Computed values

1. amorphous In-Ga-Zn oxide (In:Ga:Zn = 1:1:2), In atom (bonded to 5 O; 3.02 Å from the defect) at interstitial H (charge -1; as a hydroxyl; nearest metals Ga at 2.5 Å, In at 2.7 Å, Ga at 2.8 Å, In at 3.0 Å and Zn at 3.1 Å): DFT (r2SCAN) (remark: such values missed their lab check, which had only other elements; a learned potential made the glass; the structure isn't a minimum in HSE06; metals trap two of the electrons, and in HSE06 such forms are almost never as stable as charge +1; includes a lasting rearrangement of the glass) nuclear quadrupole interaction constant C_Q(¹¹⁵In) 181 MHz, EFG asymmetry parameter η 0.60
2. O2 adsorbed on Ge(100)-(2×1), with one H on each dimer atom, coverage 0.78 per nm², reacted: 2 of its O on 1 Ge, inserted into a surface bond, and in the surface 1 Ge-Ge bond opened: rev-vdW-DF2//r2SCAN+rVV10 (remark: not checked against measurements; other products may be lower) E_ads for reactive adsorption from the gas phase (negative if exothermic) -1.38 eV
3. o-hafnium(IV) oxide (space group #29), Ti_Hf–O_i pair, minimum-energy configuration at every charge state: DD-r2SCAN (remark: not checked against measurements) lowest of the three principal elastic dipole components, charge +2, Fermi level pinned to the VBM (positive = lattice dilation) -5.2 eV, second-largest principal value of the elastic dipole tensor Pij at q = +2 with the Fermi level at the valence band edge (positive sign for expansion) -0.2 eV, maximum principal elastic dipole, charge +2, EF − E_VBM = 0 (positive for expansion) 15.1 eV
4. α-cristobalite SiO2(101) with a single-silanol density of 4.9 × 10^14 cm⁻², etch step (*O)2SiF2 + HF(g) → (*O)SiF3 + *OH (HF breaking the Si-O back bond, with a neighbouring group of the surface as the proton's relay; once the site has reacted with 1 HF), simulation cell with a 1.63 nm² cross-section parallel to the surface: transition-state theory on r2SCAN+rVV10 (remark: this method missed its lab check on barriers) log10 of the reaction rate per free site (s⁻¹) from the gas at 1 Torr and 25 °C -15.4, log10 of the reaction rate per free site (s⁻¹) from the gas at 1 Torr and 250 °C -8.4, log10 of the reaction rate per free site (s⁻¹) from the gas at 1 Torr and 600 °C -4.7, lg(k/s⁻¹) at 25 °C, reactant already adsorbed -14.6, lg(k/s⁻¹) at 250 °C, reactant already adsorbed -3.5, lg(k/s⁻¹) at 600 °C, reactant already adsorbed 2.4